Simulation summary

At the level of a mean-field microkinetic model on optB88-vdW//rev-vdW-DF2 (worse than guessing on published processes), thermal ALD of Ti5Si3 on Si/Ti-terminated Ti5Si3(0001) from Ti(CH3)2Cp2, then SiH3N(CH3)2 (doses: 10 Pa for 2 s then 100 Pa for 10 s, with 5 s purges) (remark: this model missed its lab check; the model has no sink for the precursor's carbon, so any that stays limits growth; no growth of Ti5Si3, with solid TiC favoured; that may be false, as this functional puts deposition too far uphill) shows a net Si growth per cycle (100 °C) of 0.00 atoms/nm² and a net Ti growth per cycle (100 °C) of 0.00 atoms/nm².
At the PBEsol ΔSCF on r2SCAN+rVV10 geometries level, a B atom (in B2H6; bonded to 3 H, and to O of the surface) of reacted B2H6 (rearranged) on clean h-La₂O₃(0001) surface (surface concentration Γ = 0.83 nm⁻²) (remark: its lab check passed, but had no case like this; other products may be lower; a little less sure, as it converged slowly) shows a core-level B 1s binding energy (from the vacuum level of the adsorbate-free surface, calibrated to one measured line) of 194.66 eV.
According to RPBE on rescaled r2SCAN geometries, an extra F atom in amorphous Ti47N33O20 (in one cell, at the most stable site, with nearby atoms Ti 2.05, Ti 2.23, Ti 2.25 Å away, without zero-point energy) (remark: not checked against measurements; a cell of the glass isn't fully settled; a most stable site has a host atom moved to another place, and a lower one may have been missed; a learned potential made the glass) has a solution energy at the most stable site (per atom, from F2 gas) of -4.55 eV.
At the HSE level, the arsenic vacancy with 2 added fluorine atoms near the interface of Al₂O₃ on As-terminated GaAs(001) (interface 1 (Al₂O₃ on the upper As-terminated GaAs(001) face), 0.7 Å into the GaAs) (remark: one site in one model; includes a wider rearrangement of the stack; the defect moves or rebonds away from this site; not checked against measurements) shows a binding energy (positive if bound) relative to 2 free F atoms (charge -1 before and after) of 11.26 eV, a binding energy (positive if bound) relative to 2 free F atoms (Fermi level at mid-gap of GaAs) of 11.87 eV and a binding energy (positive if bound) relative to 2 free F atoms (Fermi level at the CBM of GaAs) of 11.26 eV.
At the PBEsol ΔSCF on r2SCAN+rVV10 geometries level, an O atom (bonded to C, and to Zr of the surface; one of 2 alike) of intact adsorbed CO2 on hydroxylated (1̄11) surface of monoclinic ZrO₂ with 4.5 bridging OH groups per nm² (surface concentration Γ = 0.75 nm⁻²) (remark: not checked against measurements; a bond of the surface opens) shows a core-level O 1s binding-energy shift (relative to O bonded to C in gaseous CO2) of -4.84 eV.
At the HSE06-D3(BJ)//r2SCAN+rVV10 level, the etch step (*Ge)2(*GeH)Ge• + FNO(g) → (*Ge)2(*GeH)GeF + NO(g) (the dangling bond taking F from FNO) on Ge(100)-(2×1), with one H on each dimer atom (1.28 nm² cell) (remark: its k-points omit Γ, so the gap may be too wide) shows a calculated gap of the thin slab with its surface states (before the step) of 1.08 eV, a highest occupied level of the slab (before the step, relative to vacuum) of -5.12 eV, a lowest unoccupied level of the slab (before the step, relative to vacuum) of -4.04 eV, a calculated gap of the thin slab with its surface states (after the step, with any gaseous product gone) of 1.75 eV, a highest occupied level of the slab (after the step, with any gaseous product gone, relative to vacuum) of -5.41 eV and a lowest unoccupied level of the slab (after the step, with any gaseous product gone, relative to vacuum) of -3.66 eV.
At the PW6B95-D3(BJ)//ωB97X-D3(BJ) level, the reactant-side complex (gas-phase protolysis, Al(C₂H₅)F₂ + HF → AlF₃ + C₂H₆) (multiplicity = 1) (remark: not checked against measurements) shows an enthalpy at 298 K relative to the separated reactants of -52.4 kJ/mol.
According to HSE06 on r2SCAN geometries, Zn-doped Si (Fd-3m, 3.12 at.% substitutional Zn, 1.5×10²¹ cm⁻³) (periodic charge-neutral doping, pristine r2SCAN lattice constants, SOC not included) (remark: this method missed its lab check) has a calculated change in the band gap on doping (between the host-like band edges) of -0.365 eV.
According to r2SCAN+rVV10, the reaction O-H* + AlMe3 → O-AlMe2* + CH4 (first ligand exchange) on AlN(101̄0) with OH and H coadsorbed on all surface Al and N sites, respectively (one per site) (lateral cell size 0.93 nm²) has a zero-point correction to the activation barrier (from the adsorbed state) of -0.07 eV, a zero-point correction to the transition-state energy (relative to the separated reactants) of 0.01 eV, a zero-point correction to the adsorption energy before reaction of 0.08 eV and a zero-point correction to the reaction energy (from the separated reactants to the separated products) of 0.05 eV.
At the r²SCAN level, a Ga atom (bonded to 5 O; to 6 O without the defect; 2.09 Å from the defect) at an O vacancy (charge +2; the missing O was bonded to 4 Ga; nearest metals Ga at 2.0 Å, Ga at 2.1 Å, Ga at 2.5 Å, Ga at 2.7 Å and Ga at 3.1 Å) in a-Ga₂O₃ (remark: not checked against measurements; a learned potential made the glass; without the cell's charged background, about 0.2 eV higher per unit of positive charge; with the core hole its sign may differ) shows an initial-state Ga 1s binding-energy shift (relative to its element's mean in the defect-free film) of -0.06 eV and an initial-state Ga 1s binding-energy shift (relative to the same atom without the defect) of 0.08 eV.
At the optB88-vdW//rev-vdW-DF2 level, the reaction Ru(dmbd)(CO)3* → Ru(CO)3* + dmbd* on Al-terminated RuAl(100) precovered with 4.3 C2H5 per nm² (1.61 nm² cell, dmbd: 2,3-dimethylbutadiene) (remark: the same calculation in rev-vdW-DF2 missed its lab check on clean surfaces' barriers; a lower path may have been missed; DFT didn't follow the whole path) shows an activation barrier from the adsorbed reactant of 1.45 eV and an energy of the transition state relative to the gas-phase reactant of 0.65 eV.
At the harmonic transition-state theory on optB88-vdW//rev-vdW-DF2 level, the elementary step SiHCl₃* → SiCl₃* + H* on the Si-terminated (111) surface of CoSi₂ at a preadsorbed Si coverage of 16.1 nm⁻² (lateral cell area: 1.12 nm²) (remark: the same calculation in rev-vdW-DF2 missed its lab check on clean surfaces' barriers; may be too fast, as any rise to the separated fragments isn't counted) shows a log10 of the forward rate constant in s⁻¹ (200 °C) of 5.8, a log10 of the forward rate constant in s⁻¹ (300 °C) of 7.0, a log10 of the forward rate constant in s⁻¹ (400 °C) of 7.8 and a log10 of the reaction probability per collision from the gas (300 °C) of -5.2.